r²SCAN gives triclinic GaPtF6 (No. 2) a mean Bader basin volume (Pt) of 14.5 Å³, a mean Bader basin volume (Ga) of 6.5 Å³ and a mean Bader basin volume (F) of 12.9 Å³.

r²SCAN gives orthorhombic SnCoEr (No. 62) a field gradient Vzz (Co) of 4.02 ×10²¹ V/m², a field gradient's asymmetry (Co) of 0.41, a quadrupole coupling size (Co) of 40.8 MHz, a highest NQR line (Co) of 8.59 MHz, a field gradient Vzz (Sn) of 5.78 ×10²¹ V/m² and a field gradient's asymmetry (Sn) of 0.52.